optB86b-vdW on r²SCAN geometries predicts that Zn_i diffusion in VN [P-6m2, no. 187] (remark: not checked against measurements) has an activation energy for migration in three dimensions of 2.35 eV and a highest saddle-point energy along the Zn diffusion path relative to bulk Zn of 12.08 eV.
TASK on r²SCAN+rVV10 geometries gives a shorted capacitor of polar (Pca21) Hf0.5Zr0.5O2 (001) between Nb(110) electrodes (8 cation planes thick, ordered alloy, bcc Nb strained to fit the film, abrupt single-domain model, polarization counted from cubic fluorite) (remark: not checked against measurements) an E⊥ in the film (normal to the film plane, negative if opposing P) of -0.6 MV/cm.